First-principles data

When a chromium substitutional on molybdenum (CrMo) (next to 6 Se) in a sheet of Mo2NbSe4Te2 (on 1 of 6 sublattice sites) is calculated with DFT (r2SCAN) (remark: doubtful: the cells may differ in a second way, such as a distortion that only some of them made, so their differences needn't come from the stated change), the electronic DOS in a window of about ±0.4 eV centered on the Fermi energy is 0.489 states/eV per atom.
When As substituting for C in B6C (R-3m) (1 in 8) is calculated with DFT-PBEsol, the electronic DOS in a window of about ±0.4 eV centered on the Fermi energy is 0.165 states/eV per atom.
We ran optB88-vdW on Pt2La3 (R-3) and found that its electronic DOS in a window of about ±0.4 eV centered on the Fermi energy is 0.936 states/eV per atom.
When VTiW2O8 (Pmm2) is calculated with DFT (r2SCAN) (remark: doubtful), the electronic DOS in a window of about ±0.4 eV centered on the Fermi energy is 0.280 states/eV per atom and the spin polarisation of the electronic states near the Fermi level is 69.99 %.
We ran DFT (r2SCAN) on a neutral vacancy on the hafnium sublattice (VHf) in Al4HfSc (F-43m) (calculated in a cell of 48 atoms) and found that its electronic DOS in a window of about ±0.4 eV centered on the Fermi energy is 0.407 states/eV per atom.
We ran BEEF-vdW on Bi2PrO4I (P4/mmm) and found that its electronic DOS in a window of about ±0.4 eV centered on the Fermi energy is 0.472 states/eV per atom, its spin polarisation of the electronic states near the Fermi level is 96.16 % and its highest spin moment of any atom is 1.847 Bohr magnetons.
We ran hybrid DFT (HSE06) on an iron substitutional on platinum (Fe_Pt) (site 1 of 2) in Pt3VS8 (P-3m1) (on 1 of 9 sublattice sites) and found that its electronic DOS in a window of about ±0.4 eV centered on the Fermi energy is 0.165 states/eV per atom, its spin polarisation of the electronic states near the Fermi level is 22.20 %, its total spin moment m_s of the cell is 4 Bohr magnetons and its highest spin moment of any atom is 1.197 Bohr magnetons.
When Hf substituting for Sc in ScNi2Ga (Fm-3m) (1 in 8) is calculated with r2SCAN+rVV10, the electronic DOS in a window of about ±0.4 eV centered on the Fermi energy is 0.621 states/eV per atom.
When C substituting for N (site 1 of 2) in Mn2N (P-31m) (1 in 9) is calculated with r2SCAN+rVV10, the electronic DOS in a window of about ±0.4 eV centered on the Fermi energy is 0.493 states/eV per atom, the spin polarisation of the electronic states near the Fermi level is -5.68 %, the total spin moment m_s of the cell is 45 Bohr magnetons and the highest spin moment of any atom is 2.515 Bohr magnetons.
We ran r2SCAN+D3(BJ)-ATM on a neutral vacancy on the copper sublattice (VCu) (site 3 of 3) in Cu3Pt (C2/m) (calculated in a cell of 32 atoms) and found that its electronic DOS in a window of about ±0.4 eV centered on the Fermi energy is 0.325 states/eV per atom.
When Rh3Se8 (R-3) is calculated with vdW-DF-cx, the electronic DOS in a window of about ±0.4 eV centered on the Fermi energy is 0.320 states/eV per atom.
When an indium substitutional on tin (InSn) (site 1 of 4) in Sn4CuAu3 (P-3m1) (on 1 of 24 sublattice sites) is calculated with DFT (r2SCAN), the electronic DOS in a window of about ±0.4 eV centered on the Fermi energy is 0.335 states/eV per atom.
We ran SOGGA on a tin substitutional on titanium (SnTi) in B11 AgTi (on 1 of 16 sublattice sites) and found that its electronic DOS in a window of about ±0.4 eV centered on the Fermi energy is 0.601 states/eV per atom.
When Hf3Sn2Se5Te5 (P1) is calculated with r2SCAN+D3(BJ), the electronic DOS in a window of about ±0.4 eV centered on the Fermi energy is 0.165 states/eV per atom.
We ran HLE17 on NbZr5CN5 (P4/mmm) and found that its electronic DOS in a window of about ±0.4 eV centered on the Fermi energy is 0.320 states/eV per atom.
We ran AM05 on a tungsten substitutional on niobium (W_Nb) (site 1 of 2) in VNb2ZrN4 (Pmm2) (on 1 of 8 sublattice sites) and found that its electronic DOS in a window of about ±0.4 eV centered on the Fermi energy is 0.392 states/eV per atom.
We ran hybrid DFT (HSE06) on a neutral B interstitial in YSc2GaN (P4/mmm) (30-atom cell) and found that its electronic DOS in a window of about ±0.4 eV centered on the Fermi energy is 0.327 states/eV per atom.
We ran DFT-PBEsol on a neutral Au interstitial in Ca2Pt3AuGe4 (P-4m2) (30-atom cell) and found that its electronic DOS in a window of about ±0.4 eV centered on the Fermi energy is 0.417 states/eV per atom.
We ran DFT (r2SCAN) on a chlorine substitutional on sulfur (ClS) in GaCu2AgS4 (I-42m) (on 1 of 16 sublattice sites) and found that its electronic DOS in a window of about ±0.4 eV centered on the Fermi energy is 0.589 states/eV per atom.
We ran DFT (r2SCAN) on Sn3Ir2Ti3 (P-62m) and found that its electronic DOS in a window of about ±0.4 eV centered on the Fermi energy is 0.689 states/eV per atom.
When a gallium substitutional on boron (GaB) in AuNi3YB (P-31m) (on 1 of 6 sublattice sites) is calculated with SCAN+rVV10, the electronic DOS in a window of about ±0.4 eV centered on the Fermi energy is 0.453 states/eV per atom.
We ran hybrid DFT (HSE06) on Pt substituting for Sn in alpha-Sn (Fd-3m) (1 in 32) and found that its electronic DOS in a window of about ±0.4 eV centered on the Fermi energy is 0.219 states/eV per atom.
We ran r2SCAN+D3(BJ)-ATM on a phosphorus substitutional on oxygen (PO) in Cu3Ru4O12 (Im-3) (on 1 of 24 sublattice sites) and found that its electronic DOS in a window of about ±0.4 eV centered on the Fermi energy is 0.625 states/eV per atom.
We ran DFT (r2SCAN) on ordered Sn0.375Si0.125Ge0.5 (Cm) and found that its electronic DOS in a window of about ±0.4 eV centered on the Fermi energy is 0.076 states/eV per atom.